Simulation summary

DFT (PBEsol) predicts that a Hf-for-Ta substitution in CsB2TaO6 (space group Pmn21) (1 in 4) has a substitution energy E_sub of 1.26 eV.